First-principles data

transition-state theory with Eckart tunneling on PBE0-D3(BJ)//ωB97X-D3(BJ) predicts that the gas-phase protolysis Cu(hfac)(cod) + HI → Cu(cod)I + Hhfac (Hhfac: hexafluoroacetylacetone (enol), cod: 1,5-cyclooctadiene, hfac: hexafluoroacetylacetonate) (remark: the same calculation in ωB97M-V missed its lab check on rates) has a decadic logarithm of the reaction rate constant in cm³ per molecule per second at 100 °C in the high-pressure limit of -14.8, a decadic logarithm of the reaction rate constant in cm³ per molecule per second at 200 °C in the high-pressure limit of -14.6, a decadic logarithm of the reaction rate constant in cm³ per molecule per second at 300 °C in the high-pressure limit of -14.4 and a decadic logarithm of the reaction rate constant in cm³ per molecule per second at 400 °C in the high-pressure limit of -14.3.

RPBE//rev-vdW-DF2 gives the reaction AlH3(N(CH3)3)* → AlH2(N(CH3)3)* + H* on Al-terminated RuAl(100) precovered with 1.9 chd per nm² (1.61 nm² cell, chd: 1,3-cyclohexadiene) (remark: the clean surface's cell may differ in width) a ΔE_TS relative to the clean surface (gas-phase reference for both) of 0.05 eV.